Calculated properties

According to r2SCAN+rVV10, Si2H6 adsorbed on amorphous Si2N2O with 1.7 NH2, 3.4 OH and 3.4 NH per nm² (1.18 nm² cell) (remark: one patch of a glass that a learned potential made; the slab has a lower form) has a change in the cell's dipole moment on adsorption (positive if its positive end points outward) of -0.09 e Å, a ZPE correction to the adsorption energy of 0.04 eV and a ΔS$_{ads}$ (harmonic, 250 °C, 1 bar) of -142 J/(mol K).
According to r2SCAN+rVV10, butanal adsorbed on OH-terminated amorphous HfO$_{2}$ (6.7 OH nm⁻²) (supercell area of 1.19 nm²) (remark: one patch of a glass that a learned potential made) has a change in the cell's dipole moment on adsorption (positive if its positive end points outward) of 0.19 e Å, a ZPE correction to the adsorption energy of 0.05 eV and a ΔS$_{ads}$ (harmonic, 250 °C, 1 bar) of -183 J/(mol K).
At the r2SCAN+rVV10 level, isopropanol adsorbed on Ru(0001) (clean surface) (supercell area of 1.01 nm²) shows a change in the cell's dipole moment on adsorption (positive if its positive end points outward) of 0.57 e Å, a work function change upon adsorption of -1.03 eV, a ZPE correction to the adsorption energy of 0.00 eV and a ΔS$_{ads}$ (harmonic, 250 °C, 1 bar) of -160 J/(mol K).
According to r2SCAN+rVV10, bis(acetylacetonato)dicarbonylruthenium adsorbed on β-Si3N4(0001) with 6.0 OH and 6.0 NH per nm² (1.50 nm² cell) (remark: the slab has a lower form) has a change in the cell's dipole moment on adsorption (positive if its positive end points outward) of 0.74 e Å, a ZPE correction to the adsorption energy of 0.03 eV and a ΔS$_{ads}$ (harmonic, 250 °C, 1 bar) of -225 J/(mol K).
According to r2SCAN+rVV10, (dimethylamino)trimethylsilane adsorbed on pristine (100) surface of TiC (supercell area of 1.21 nm²) has a change in the cell's dipole moment on adsorption (positive if its positive end points outward) of 0.53 e Å, a work function change upon adsorption of -0.77 eV, a ZPE correction to the adsorption energy of 0.06 eV and a ΔS$_{ads}$ (harmonic, 250 °C, 1 bar) of -211 J/(mol K).
At the r2SCAN+rVV10 level, H2 adsorbed on pristine (110) surface of RuO$_{2}$ (supercell area of 1.18 nm²) (remark: r2SCAN+rVV10's magnetism here may be an artefact) shows a change in the cell's dipole moment on adsorption (positive if its positive end points outward) of 0.11 e Å, a work function change upon adsorption of -0.15 eV, a ZPE correction to the adsorption energy of 0.15 eV and a ΔS$_{ads}$ (harmonic, 250 °C, 1 bar) of -116 J/(mol K).
According to r2SCAN+rVV10, SiCl4 adsorbed on Si(100)-(2×1) with two H per dimer, one on each dimer atom (supercell area of 1.18 nm²) has a change in the cell's dipole moment on adsorption (positive if its positive end points outward) of 0.02 e Å, a ZPE correction to the adsorption energy of 0.01 eV and a ΔS$_{ads}$ (harmonic, 250 °C, 1 bar) of -145 J/(mol K).
At the r2SCAN+rVV10 level, pentanenitrile adsorbed on bare TiN(100) (1.16 nm² cell) shows a change in the cell's dipole moment on adsorption (positive if its positive end points outward) of 0.68 e Å, a work function change upon adsorption of -1.06 eV, a ZPE correction to the adsorption energy of 0.02 eV and a ΔS$_{ads}$ (harmonic, 250 °C, 1 bar) of -179 J/(mol K).
According to r2SCAN+rVV10, Hf(NO3)4 adsorbed on model native oxide of Mo: a-MoO$_{3}$, 4.1 OH nm⁻² (supercell area of 1.46 nm²) (remark: one patch of a glass that a learned potential made) has a change in the cell's dipole moment on adsorption (positive if its positive end points outward) of -0.40 e Å, a ZPE correction to the adsorption energy of 0.05 eV and a ΔS$_{ads}$ (harmonic, 250 °C, 1 bar) of -227 J/(mol K).
At the r2SCAN+rVV10 level, tetrakis(dimethylamido)hafnium adsorbed on dimerized (100) face of Si$_{0.5}$Ge$_{0.5}$ (2×1 reconstruction, every dimer atom singly H-terminated) (supercell area of 1.22 nm²) (remark: one random arrangement of the alloy) shows a change in the cell's dipole moment on adsorption (positive if its positive end points outward) of 0.15 e Å, a ZPE correction to the adsorption energy of 0.02 eV and a ΔS$_{ads}$ (harmonic, 250 °C, 1 bar) of -212 J/(mol K).
According to r2SCAN+rVV10, tetrakis(dimethylamido)molybdenum adsorbed on OH-terminated amorphous SiO$_{2}$ (4.1 OH nm⁻²) (supercell area of 1.45 nm²) (remark: one patch of a glass that a learned potential made; the slab has a lower form) has a change in the cell's dipole moment on adsorption (positive if its positive end points outward) of 0.68 e Å, a ZPE correction to the adsorption energy of 0.06 eV and a ΔS$_{ads}$ (harmonic, 250 °C, 1 bar) of -224 J/(mol K).
According to r2SCAN+rVV10, H2O adsorbed on a full inhibitor layer of acetic acid (bound by AcOH + OH* → C2H3O2* + H2O; 3.4 per nm²) on amorphous WO3 with 4.1 OH per nm² (a model of tungsten's native oxide) (1.46 nm² cell) (remark: one patch of a glass that a learned potential made) has a change in the cell's dipole moment on adsorption (positive if its positive end points outward) of 0.12 e Å, a ZPE correction to the adsorption energy of 0.15 eV and a ΔS$_{ads}$ (harmonic, 250 °C, 1 bar) of -158 J/(mol K).
According to r2SCAN+rVV10, (2,4-dimethylpentadienyl)(ethylcyclopentadienyl)ruthenium adsorbed on W(110) (clean surface) (supercell area of 1.13 nm²) (remark: crowded by its periodic images; the adsorbed molecule has a nearly broken bond) has a change in the cell's dipole moment on adsorption (positive if its positive end points outward) of 1.04 e Å, a work function change upon adsorption of -1.68 eV, a ZPE correction to the adsorption energy of -0.25 eV and a ΔS$_{ads}$ (harmonic, 250 °C, 1 bar) of -232 J/(mol K).
According to r2SCAN+rVV10, H2O adsorbed on a full inhibitor layer of hexafluoroacetylacetone (enol) (bound by Hhfac → C5HO2F6* + ½ H2; 2.7 per nm²) on Cu(111) (clean surface) (supercell area of 1.48 nm²) (remark: includes a rearrangement of the surface) has a change in the cell's dipole moment on adsorption (positive if its positive end points outward) of -0.05 e Å, a work function change upon adsorption of 0.05 eV, a ZPE correction to the adsorption energy of 0.13 eV and a ΔS$_{ads}$ (harmonic, 250 °C, 1 bar) of -164 J/(mol K).
At the r2SCAN+rVV10 level, CF3C2H4SH adsorbed on amorphous Al2O3 with 7.2 OH per nm² (1.11 nm² cell) (remark: one patch of a glass that a learned potential made; the slab has a lower form) shows a change in the cell's dipole moment on adsorption (positive if its positive end points outward) of 0.21 e Å, a ZPE correction to the adsorption energy of 0.06 eV and a ΔS$_{ads}$ (harmonic, 250 °C, 1 bar) of -190 J/(mol K).
According to r2SCAN+rVV10, diethylzinc adsorbed on Mo(110) (clean surface) (supercell area of 1.12 nm²) has a change in the cell's dipole moment on adsorption (positive if its positive end points outward) of 0.31 e Å, a work function change upon adsorption of -0.52 eV, a ZPE correction to the adsorption energy of -0.05 eV and a ΔS$_{ads}$ (harmonic, 250 °C, 1 bar) of -173 J/(mol K).
According to r2SCAN+rVV10, bis(ethylcyclopentadienyl)ruthenium adsorbed on amorphous TiO2 with 4.1 OH per nm² (1.46 nm² cell) (remark: one patch of a glass that a learned potential made) has a change in the cell's dipole moment on adsorption (positive if its positive end points outward) of 0.35 e Å, a ZPE correction to the adsorption energy of 0.03 eV and a ΔS$_{ads}$ (harmonic, 250 °C, 1 bar) of -184 J/(mol K).
At the r2SCAN+rVV10 level, acetylacetone (enol) adsorbed on (3 NH$_{2}$ + 1 NH$_{3}$) per 4 top Al atoms on AlN(0001) (supercell area of 1.00 nm²) (remark: the polar slab has an unscreened field) shows a change in the cell's dipole moment on adsorption (positive if its positive end points outward) of 0.03 e Å, a ZPE correction to the adsorption energy of 0.01 eV and a ΔS$_{ads}$ (harmonic, 250 °C, 1 bar) of -166 J/(mol K).
At the r2SCAN+rVV10 level, tetrakis(dimethylamido)hafnium adsorbed on amorphous Ta2O5 with 4.7 OH per nm² (1.27 nm² cell) (remark: one patch of a glass that a learned potential made; the slab has a lower form) shows a change in the cell's dipole moment on adsorption (positive if its positive end points outward) of 0.38 e Å, a ZPE correction to the adsorption energy of 0.18 eV and a ΔS$_{ads}$ (harmonic, 250 °C, 1 bar) of -287 J/(mol K).
According to r2SCAN+rVV10, HfCl4 adsorbed on amorphous InGaZnO4 with 6.9 OH per nm² (1.16 nm² cell) (remark: includes a rearrangement of the surface; one patch of a glass that a learned potential made; the adsorbed molecule has a nearly broken bond; the slab has a lower form) has a change in the cell's dipole moment on adsorption (positive if its positive end points outward) of -0.52 e Å, a ZPE correction to the adsorption energy of 0.06 eV and a ΔS$_{ads}$ (harmonic, 250 °C, 1 bar) of -207 J/(mol K).
At the r2SCAN+rVV10 level, trimethoxy(propyl)silane adsorbed on Pt(111) (clean surface) (supercell area of 1.07 nm²) (remark: its electronic state is in doubt) shows a change in the cell's dipole moment on adsorption (positive if its positive end points outward) of 0.85 e Å, a work function change upon adsorption of -1.43 eV, a ZPE correction to the adsorption energy of 0.00 eV and a ΔS$_{ads}$ (harmonic, 250 °C, 1 bar) of -223 J/(mol K).
According to r2SCAN+rVV10, H2 adsorbed on Cu2O(100) with 5.6 bridging OH per nm² (a model of copper's native oxide), carrying the product of RuCp2 → C10H9Ru* + H* (by C-H scission, and then H2O leaves to the gas, taking the surface's OH with it) (supercell area of 1.43 nm²) (remark: the precursor's own reaction is doubtful) has a change in the cell's dipole moment on adsorption (positive if its positive end points outward) of 0.00 e Å, a ZPE correction to the adsorption energy of 0.05 eV and a ΔS$_{ads}$ (harmonic, 250 °C, 1 bar) of -68 J/(mol K).
At the r2SCAN+rVV10 level, MoCl5 adsorbed on bare C54-TiSi2(001) (1.57 nm² cell) (remark: the slab has a lower form) shows a change in the cell's dipole moment on adsorption (positive if its positive end points outward) of -1.19 e Å, a work function change upon adsorption of 1.34 eV, a ZPE correction to the adsorption energy of 0.04 eV and a ΔS$_{ads}$ (harmonic, 250 °C, 1 bar) of -213 J/(mol K).
At the r2SCAN+rVV10 level, pyridine adsorbed on wurtzite-structure (B4) CoO(0001) with 5.7 bridging OH per nm², standing in for the native oxide of cobalt (supercell area of 1.40 nm²) (remark: includes a rearrangement of the surface) shows a change in the cell's dipole moment on adsorption (positive if its positive end points outward) of 0.60 e Å, a ZPE correction to the adsorption energy of 0.04 eV and a ΔS$_{ads}$ (harmonic, 250 °C, 1 bar) of -165 J/(mol K).